Simulation summary

Ru(0001) surface with a 1/4 ML p(2×2) oxygen adlayer in hcp hollow sites, intact adsorbed trisilylamine, 0.99 nm⁻² coverage by r2SCAN on r2SCAN+rVV10 geometries (remark: at best metastable, as a reacted form is lower) → Φ_(surface+adsorbate) 4.41 eV
β-Si3N4(0001) with 6.0 OH and 6.0 NH per nm², reaction Mo(MeCp)(CO)2(NO) → Mo(MeCp)(CO)(NO)* + CO (Mo(MeCp)(CO)2(NO) = dicarbonyl(methylcyclopentadienyl)(nitrosyl)molybdenum), 1.50 nm² cell by optB88-vdW//r2SCAN+rVV10 (remark: not checked against measurements; the slab has a lower form) → final-state energy with products adsorbed, relative to reactants at infinite separation 0.53 eV, ΔE, separated reactants → separated products 0.65 eV, energy required to desorb the gaseous product 0.12 eV
hydrogen adatom on free-standing single-layer 1T-PtSe2 by DFT-HSE06 (remark: such values missed their lab check) → E(+1/0) - E_VBM 0.75 eV, donor ionization energy (+1/0) 1.23 eV, (+1/0) transition level referenced to vacuum -5.39 eV, acceptor ionization energy (0/-1) 1.70 eV, E_CBM - E(0/-1) 0.28 eV, (0/-1) transition level referenced to vacuum -4.44 eV
bulk GaAs (F-43m) in which 3.7% of the gallium sites are occupied by magnesium (impurity density 8.1×10²⁰ cm⁻³), periodic dopants in charge state q = 0, undoped lattice parameters from r2SCAN, w/o SOC by DFT-r2SCAN (remark: not checked against measurements) → root-mean-square matrix element for hole scattering by dopants, multiplied by the cell volume, at wavevector transfer 0.64 Å⁻¹ and 0.34 eV from the band edge 29 eV Å³
LaAlO3 crystallized in a perovskite lattice, +3% biaxially strained (001) film, Imma structure by r2SCAN+rVV10 (remark: not checked against measurements) → effective number of nearest neighbors around Al 5.9, maximum aluminum offset with respect to its site in the ideal structure 0.00 Å, maximum oxygen offset with respect to its site in the ideal structure 0.25 Å
monoclinic (P21/c) ZrO2 with Mn on 6.25% of the cation sites and compensating vacancies on 3.12% of the O sites, stress-free, one quasi-random Zr30Mn2O62 cell by HSE06 on r2SCAN+rVV10 geometries (remark: not checked against measurements) → ΔE vs. Pca2_1 -62.8 meV per formula unit
HfF4 (100) with one HfF4 unit added, reaction HfCl2* + F* + SiCl4(g) → HfCl3* + SiFCl3(g) at the added Hf atom (originally bonded to 6 F), A = 1.52 nm² per surface cell by ωB97M-V//r2SCAN+rVV10 (remark: not checked against measurements) → ΔE of ligand uptake -0.20 eV
the reaction AlHI2* → AlHI* + I* on Mo(110) by rev-vdW-DF2 (remark: this method puts whole depositions too far uphill; a bond is so stretched that an adsorbate may be little more than its pieces; an adsorbate has partly split) → ΔrE for separately adsorbed species -0.20 eV
(113)-oriented NTi surface (Fm-3m), miscut from nitrogen-terminated (111), not reconstructed, energetically preferred edge in PBEsol at the middle of the chemical potential range, most undercoordinated atom N with 3 neighbors, 0.33 N atoms per period short of the bulk-plus-terrace count by RPBE on rescaled PBEsol geometries (remark: not checked against measurements) → surface energy γ (chemical potentials midway between the pure elements' limits) 1.95 J m-2
a-InGaZnO (In:Ga:Zn = 1:1:4), O atom (bonded to 4 Zn; 2.53 Å from the defect) at an O vacancy holding one H (charge -1; as H on metal; the missing O was bonded to 4 Zn; nearest metals Zn at 1.5 Å, Zn at 1.7 Å, In at 2.1 Å, Zn at 2.7 Å and Zn at 3.3 Å) by HSE06 on r2SCAN geometries (remark: such values missed their lab check; a learned potential made the glass; it may ionize in a larger cell; metals trap two of the electrons, and in HSE06 such forms are almost never as stable as charge +1) → ¹⁷O quadrupolar coupling constant C_Q -1.28 MHz
amorphous-phase InGaZnO4, O atom (neighbours Ga at 1.88 Å (which has 4 O), Zn at 1.99 Å (4 O), Zn at 2.11 Å (4 O), In at 2.26 Å (5 O); 1.75 Å from the defect) at an O vacancy (charge +2; the missing O was bonded to 1 In and 2 Zn; nearest metals In at 2.2 Å, Zn at 2.4 Å, Zn at 2.5 Å, Ga at 2.7 Å and Ga at 2.8 Å) by r2SCAN with a full core hole (remark: such values missed their lab check; a learned potential made the glass) → O K-edge absorption onset shift relative to the same atom without the defect -0.16 eV, shift in the center of gravity of the O K-edge absorption relative to the same atom without the defect 0.17 eV
gas-phase oxidative addition Ru(C2H5)Cp(CO) + CH3OH → RuH(C2H5)(CH3O)Cp(CO) by transition-state theory with Eckart tunneling on ωB97M-V//ωB97X-D3(BJ) (remark: this method missed its lab check on rates; may be far slower at low pressure) → log10 of the bimolecular rate constant in cm³/(molecule·s) at 100 °C (high-pressure limit) -28.4, log10 of the bimolecular rate constant in cm³/(molecule·s) at 200 °C (high-pressure limit) -25.5, log10 of the bimolecular rate constant in cm³/(molecule·s) at 300 °C (high-pressure limit) -23.6, log10 of the bimolecular rate constant in cm³/(molecule·s) at 400 °C (high-pressure limit) -22.2
gas-phase dissociative ionization e⁻ + CF2=CFCH=CH2 → C2F3⁺ + C2H3 + 2 e⁻, parent molecule: 1,1,2-trifluoro-1,3-butadiene by ωB97M-V//ωB97X-D3(BJ) (remark: a ground state's spin is unsure) → thermodynamic threshold energy at 0 K 15.24 eV
Rh (Fm-3m), Ag on Rh's site at the 1/2⟨110⟩ 60° dislocation, b = 1/2⟨110⟩, line direction ⟨110⟩, slip plane (111), defect spacing of 8.0 Å along the line by DFT-PBEsol (remark: the same calculation in r2SCAN missed its lab check in other metals) → Eb to the dislocation, positive if attractive 0.52 eV
vitreous Si4O5N2, reaction Si-O + NH3 → Si-NH2 + H-O of one molecule with one Si-O bond, at the bond with the lowest-energy activated complex found by r2SCAN on r2SCAN+rVV10 geometries (remark: barely checked against measurements; a learned potential made the glass; probably about 0.2 eV too low, to judge by coupled cluster on molecules) → E_act with respect to the molecule's most favorable state next to the bond 0.59 eV
Ir self-diffusion along the Σ5 (001) twist grain boundary in fcc Ir by DFT-r2SCAN (remark: this method missed its lab check; may depend on the cell's width) → change in diffusion activation energy from bulk to boundary (direction of lowest activation energy) -2.06 eV
initially bare amorphous HfO2, after adsorbing 2.5 HCl per nm², 1.20 nm² cell by r2SCAN+rVV10 (remark: a rebuilt layer, which a real surface needn't reach; one patch of a glass that a learned potential made) → ⟨q_Bader⟩ before modification, surface Hf sites taking up 1 added Cl 2.66 e, Q_Bader (mean, after modification) of surface Hf bonded to 1 added Cl 2.69 e, starting mean length of the surviving Hf–O back bonds at surface Hf to which 1 added Cl will be bonded 2.084 Å, ⟨d(Hf–O)⟩ of the intact back bonds after modification for surface Hf bonded to 1 of the added Cl atoms 2.131 Å
free-standing (111) slab of cubic (Fm-3m) ZrO2 with 4 cation layers, clean surface, symmetry-constrained by r2SCAN+rVV10 (remark: not checked against measurements; keeps its phase only while its symmetry is held) → mean bond length in cation plane 1 from each surface, averaged over both sides 2.198 Å, mean bond length in cation plane 2 from each surface, averaged over both sides 2.196 Å
vitreous Al3O3N, reaction Al-N + H2O → Al-OH + H-N of one molecule with one Al-N bond, r(Al–N) = 1.87 Å, one bond selected for low ETS, attacked Al CN = 2 (O) + 2 (N), leaving N CN = 4 (Al), θ(Al–N–Al) = 82°/110°/156° to this bond by PBE0-D3(BJ) on r2SCAN+rVV10 geometries (remark: barely checked against measurements; a learned potential made the glass; other bonds change too; probably about 0.2 eV too low, to judge by coupled cluster on molecules; the search is unsure in glasses with a metal) → E_act with respect to the molecule's most favorable state next to the bond 0.50 eV
H_ad on CoSi2(110) (mixed Co/Si termination), H coverage 1.2 atoms/nm², lowest-energy site by rev-vdW-DF2 → lowest of the three vibrational frequencies of H (host atoms fixed) 467 cm⁻¹, H local vibrational mode (LVM) frequency, middle of three, host frozen 1068 cm⁻¹, frequency ν of the stiffest of the three localized H modes with the host held fixed 1393 cm⁻¹
bond cleavage in MoCl5* yielding MoCl4* and Cl* on the Mo/N-terminated (001) facet of β-phase Mo2N by harmonic transition-state theory on rev-vdW-DF2 (remark: this method missed its lab check on barriers; it probably has a faster way to split) → log₁₀ of the forward rate constant kf (s⁻¹) at 200 °C 9.5, log₁₀ of the forward rate constant kf (s⁻¹) at 300 °C 10.1, log₁₀ of the forward rate constant kf (s⁻¹) at 400 °C 10.5, base-10 logarithm of the per-site reverse rate constant in s⁻¹ at 300 °C and unit coverages 1.4, log10 of the reaction probability per incident gas molecule at 300 °C 0.0
gaseous Fe(C2H4)(CO)3⁺, cation of: tricarbonyl(ethylene)iron by ωB97M-V//ωB97X-D3(BJ) (remark: a ground state's spin is unsure) → 2S+1 (ground state) 4
wurtzite AlN co-doped with Be (16.7% of cation sites) and Hf (16.7% of cation sites), fully relaxed Al32Be8Hf8N48 supercell, one special quasi-random structure by DFT (LDA) (remark: the same calculation in r2SCAN+rVV10 missed its lab check) → high-frequency relative permittivity ε∞ perpendicular to c 5.28, εzz^∞ (z ∥ c) 5.55
the gas-phase dissociation GeBr3I⁺ → GeBr2I⁺ + Br by ωB97M-V//ωB97X-D3(BJ) (remark: not checked against measurements) → ΔE of dissociation at 0 K 1.16 eV